* CuYSe2 in P3m1: r2SCAN+rVV10 density 5.66 g/cm3, energy relative to competing phases 14 meV/atom, E_coh per atom 4.89 eV atom⁻¹ [observed: CuYSe2 (trigonal, P-3): density = 5.57 g/cm³ (X-ray)]
* InBePO4 in Pna2_1: r2SCAN+rVV10 (remark: without LO-TO splitting) ω_max(Γ) 1149 cm⁻¹
* MnScB4 in Cmmm: LDA attenuation length at a wavelength of 30.4 nm from time-dependent DFT 11.2 nm, attenuation length at a wavelength of 58.4 nm from time-dependent DFT 8.4 nm, TD-DFT reflectivity R at λ = 30.4 nm 2.81 %, TD-DFT reflectivity R at λ = 58.4 nm 28.2 %
* Ge2OF2 in P-1: r2SCAN+rVV10 formation enthalpy -1.83 eV atom⁻¹